Calculated properties

r2SCAN+rVV10 predicts that polar orthorhombic (Pca21) ZrO2 with Sc on 3.12% of the cation sites and F on 1.56% of the anion sites (stress-free, one quasi-random Zr31ScO63F cell, single domain, axis 1 the long one and 3 along the polarization as counted from fluorite) (remark: not checked against measurements) has an elastic stiffness constant C11 of 375 GPa, an elastic stiffness constant C22 of 384 GPa, an elastic stiffness constant C33 of 374 GPa, an elastic stiffness constant C23 of 126 GPa, an elastic stiffness constant C13 of 109 GPa and an elastic stiffness constant C12 of 146 GPa.
PBEsol predicts that wurtzite Al0.75Sc0.25N alloyed with Mg and Si at 4.17% and 4.17% of the cation sites, respectively (single-domain, fully relaxed Al32Sc12Si2Mg2N48 supercell, one special quasi-random structure) (remark: not checked against measurements) has an elastic stiffness constant C11 of 306 GPa, an elastic stiffness constant C12 of 144 GPa, an elastic stiffness constant C13 of 126 GPa, an elastic stiffness constant C33 of 220 GPa and an elastic stiffness constant C44 of 97 GPa.
PBEsol gives wurtzite Al0.67Sc0.33N with Be on 12.5% of the cation sites and compensating vacancies on 4.17% of the N sites (stress-free, one quasi-random Al26Sc16Be6N46 cell, single domain) (remark: not checked against measurements) an elastic stiffness constant C11 of 256 GPa, an elastic stiffness constant C12 of 138 GPa, an elastic stiffness constant C13 of 119 GPa, an elastic stiffness constant C33 of 155 GPa and an elastic stiffness constant C44 of 92 GPa.
r2SCAN predicts that Hf0.5Zr0.5O2 (Pca2₁) doped with Ti at 6.25% of the cation sublattice (film orientation (111), biaxial strain +2%, alloy model: one Hf15Zr15Ti2O64 SQS, domain state: single, tensor axes: 1 = long axis, 3 = P direction from the fluorite reference) (remark: not checked against measurements) has an elastic stiffness constant C11 of 186 GPa, an elastic stiffness constant C22 of 359 GPa, an elastic stiffness constant C33 of 360 GPa, an elastic stiffness constant C23 of 104 GPa, an elastic stiffness constant C13 of 33 GPa and an elastic stiffness constant C12 of 60 GPa.